Simulation summary

Within MS-PBEl, HfTiS3Se in Cm (remark: doubtful: it includes the strain energy of another functional's geometry) is found to have a formation energy from the elements of -1.4 eV per atom.

cubic HfPtCuIn in No. 216 was studied in HSE06 hybrid DFT, where its formation energy from the elements equals -0.7 eV per atom.

Within PET-OMat-S (machine-learned potential), tetragonal YPt5As in No. 123 is found to have a formation energy from the elements of -0.7 eV per atom.

monoclinic SrMg3PbN4 in No. 8 was studied in WC, where its formation energy from the elements equals -0.7 eV per atom.

Within DFT-LDA, orthorhombic SiCoGe in No. 62 (remark: doubtful: it includes the strain energy of another functional's geometry) is found to have a formation energy from the elements of -0.2 eV per atom.

IrSb3Se3S5 in Cm was studied in rev-vdW-DF2, where its formation energy from the elements equals -0.3 eV per atom.

Within r2SCAN meta-GGA, cubic Ba2SrIrSe6 in No. 225 is found to have a formation energy from the elements of -1.2 eV per atom.

Within GGA-PBEsol, monoclinic La4TaAs2Te in No. 10 is found to have a formation energy from the elements of -0.7 eV per atom.

rhombohedral Ag3Ni3Al in No. 160 was studied in vdW-DF2 (remark: doubtful: it includes the strain energy of another functional's geometry), where its formation energy from the elements equals 0.1 eV per atom.

Within rev-vdW-DF2, trigonal Ti2MoS4Se2 in No. 156 is found to have a formation energy from the elements of -1.1 eV per atom.

orthorhombic SrLa3Te4 in No. 65 was studied in GGA-PBEsol, where its formation energy from the elements equals -1.6 eV per atom.

Within LAK, orthorhombic LaNiO3 in No. 74 (remark: doubtful: it includes the strain energy of another functional's geometry) is found to have a formation energy from the elements of -2.6 eV per atom.

Within MACE-MPA-0 (machine-learned potential), orthorhombic MnFeNi4 in No. 47 is found to have a formation energy from the elements of 0.0 eV per atom.

orthorhombic Li2MgI4 in No. 65 was studied in HSE06 hybrid DFT, where its formation energy from the elements equals -1.3 eV per atom.

Al4W5 in P-3m1 was studied in PET-OMAD-S (machine-learned potential), where its formation energy from the elements equals 0.2 eV per atom.

tetragonal BaRh2B2 in No. 139 was studied in r2SCAN meta-GGA, where its formation energy from the elements equals -0.6 eV per atom.

Within PET-OMAD-S (machine-learned potential), tetragonal V4Re3 in No. 139 is found to have a formation energy from the elements of -0.3 eV per atom.

Within GGA-PBEsol, tetragonal ZrTiV2Pd12 in No. 139 is found to have a formation energy from the elements of -0.5 eV per atom.

Within LAK, tetragonal GaBSi4P2 in No. 82 (remark: doubtful: it includes the strain energy of another functional's geometry) is found to have a formation energy from the elements of 0.0 eV per atom.

orthorhombic TaMoCo3Al3 in No. 25 was studied in GGA-PBEsol, where its formation energy from the elements equals -0.2 eV per atom.

monoclinic InCu7O4 in No. 12 was studied in vdW-DF-cx (remark: doubtful: it includes the strain energy of another functional's geometry), where its formation energy from the elements equals -0.4 eV per atom.

trigonal LaTiSbO6 in No. 149 was studied in TM, where its formation energy from the elements equals -2.7 eV per atom.

hexagonal NaNbS2 in No. 187 was studied in r2SCAN meta-GGA, where its formation energy from the elements equals -1.4 eV per atom.

monoclinic C8H6O2 in No. 14 was studied in HSE06+D3(BJ), where its formation energy from the elements equals -0.1 eV per atom.

Within MACE-MPA-0 (machine-learned potential), cubic RhCoAl2 in No. 225 is found to have a formation energy from the elements of -0.8 eV per atom.

Within MACE-MPA-0 (machine-learned potential), trigonal CuAl5 in No. 164 is found to have a formation energy from the elements of 0.0 eV per atom.

tetragonal BeCu2GeSe4 in No. 82 was studied in GGA-PBEsol, where its formation energy from the elements equals -0.4 eV per atom.

tetragonal Zr4MoGe3 in No. 140 was studied in GGA-PBEsol, where its formation energy from the elements equals -0.8 eV per atom.

orthorhombic Au3AsS4 in No. 31 was studied in GGA-PBEsol, where its formation energy from the elements equals 0.0 eV per atom.

triclinic Ta3WAs4 in No. 2 was studied in TPSS (remark: doubtful: it includes the strain energy of another functional's geometry), where its formation energy from the elements equals -0.4 eV per atom.

Within N12, monoclinic Ru4NiSi5 in No. 12 is found to have a formation energy from the elements of -0.7 eV per atom.

orthorhombic Ti5NbCu6 in No. 71 was studied in vdW-DF3-opt2 (remark: doubtful: it includes the strain energy of another functional's geometry), where its formation energy from the elements equals -0.1 eV per atom.